* baddeleyite-type hafnium(IV) oxide, Ti at the Hf position (Ti_Hf), charge -1, spin 1/2, about C1 symmetry, nucleus: Hf with 7 O at 2.04 to 2.29 Å, 3.22 Å from the atom with the most spin: HSE06 (remark: hardly checked against measurements for such a metal; the isotropic part lacks core polarization) isotropic hyperfine coupling constant of ¹⁷⁷Hf 4.07 MHz, b(¹⁷⁷Hf) in A∥ = a + 2b 0.18 MHz